{"formula": "intermetallic Hf4PtCu", "sg": "P4/mmm", "xc": "r2SCAN", "E_f [eV per atom]": -0.46}
{"formula": "calcium nickel selenide (CaNiSe2)", "sg": "Cmcm", "xc": "HSE06", "E_f [eV per atom]": -1.16}
{"formula": "scandium indium gallium nitride (ScIn3Ga2N6)", "sg": "P3m1", "xc": "BLYP", "remark": "doubtful: it includes the strain energy of another functional's geometry", "E_f [eV per atom]": -0.25}
{"formula": "HgSnSeTe", "sg": "P-6m2", "xc": "r2SCAN", "remark": "doubtful: it includes the strain energy of another functional's geometry", "E_f [eV per atom]": -0.11}